First-principles data

formula; functional; adatom energy at the step bottom relative to the terrace [eV]
a single Fe adatom at a B step (with a triangular microfacet) of Au(111); r²SCAN+rVV10; -0.889